First-principles data

r2SCAN + one-dimensional multiphonon theory with HSE06 coupling run on anatase (titanium(IV) oxide), Mn incorporated on the Ti sublattice (Mn(Ti)), spin-polarized, total moment 2 μB at charge state +1 and 3 μB at charge state 0 (remark: the same atoms are lower as another defect; the spin is unsure; may be a broken-symmetry spin state; other routes probably dominate; such values missed their lab check badly, and real capture can be far faster) finished: direct nonradiative multiphonon electron capture cross section at T = 300 K, initial charge state +1 = 3e-21 cm²
HISS + one-dimensional multiphonon theory with HSE06 coupling run on 4H-carborundum, B incorporated on the Si sublattice next to Mg incorporated on the Si sublattice (B(Si)–Mg(Si)), both defects at cubic (k) sites of the Si sublattice, net magnetic moment 3 μB at q = 0 and 2 μB at q = -1, not the lowest-energy form but a metastable one at q = -1 (remark: the spin is unsure; the carrier changes its orbital on the way; near or past the s-wave limit, so it only shows fast capture; such values missed their lab check badly, and real capture can be far faster) finished: direct NMP hole capture cross section, 300 K, charge state -1 = 8.8e-15 cm²
r2SCAN + one-dimensional multiphonon theory with HSE06 coupling run on α-aluminum(III) oxide, Si incorporated on the Al sublattice (Si(Al)), overall spin moment 1 μB when the defect charge is 0, 0 μB when it is -1, metastable arrangement when it is -1 (remark: one charge is never the lowest (negative U); such values missed their lab check badly, and real capture can be far faster) finished: direct nonradiative multiphonon electron capture cross section at T = 300 K, initial charge state 0 = 1.9e-14 cm²
HISS + one-dimensional multiphonon theory with HSE06 coupling run on β-Ga2O3 (space group C2/m), Bi on Ga's site, on the Ga site with 6 O neighbours at a mean 2.00 Å, net spin 1 μB at charge +1 and 0 μB at charge 0 (remark: other routes probably dominate; such values missed their lab check badly, and real capture can be far faster) finished: direct nonradiative multiphonon electron capture cross section at T = 300 K, initial charge state +1 = 6.3e-18 cm²